Calculated properties

| Compound | Space group | System | Method | Surface energy [J/m²] |
|---|---|---|---|---|
| Co3Cu2Al2 | R3m | (11-20) surface, 3.9 Å film | DFT (r2SCAN) | 1.68 |
| Y2FeGa6 | Fm-3m | (111) surface, 4.9 Å film | DFT-PBEsol | 1.31 |